r²SCAN+U gives the (01-15) surface of BaCo2(PO4)2 (R-3) (ending in O over O, from the bulk band edges) an ionization potential of 6.92 eV.
HSE06 gives LaCuZr2N4(130) (Cmcm, No. 63) (a half layer of Cu termination above LaN, from the bulk band edges) an ionization potential of 3.66 eV.
HSE06 predicts that NaGaCr2O8(110) (C2/m, No. 12) (a half layer of O termination above Cr, a half layer of O and 2 O, from the bulk band edges) has an ionization potential of 10.34 eV.
HSE06 predicts that C8H10K4O13(001) (C2, No. 5) (H termination above KO2, from the bulk band edges) has an ionization potential of 6.82 eV.
HSE06 gives the (01-1) surface of CaMn4Si5O15 (P-1) (ending in half a plane of O over Mn (out of MnO), O (out of MnO), half a plane of O and Si, from the bulk band edges) an ionization potential of 6.58 eV.
HSE06 predicts that CuInSeS(011) (I212121, No. 24) (Cu termination above S, from the bulk band edges) has an ionization potential of 5.77 eV.
HSE06 gives BaAl2O4(001) (P212121, No. 19) (Ba2O2 termination above Al2O3, from the bulk band edges) an ionization potential of 5.80 eV.
HSE06 gives Tl2Sn2S3(110) (C2/c, No. 15) (Tl termination above S, from the bulk band edges) an ionization potential of 4.56 eV.